Simulation summary

With DFT (LDA), we obtain for N2 Ta1 W1 (space group P$\bar{6}$) an enthalpy of formation of -1.04 eV atom⁻¹.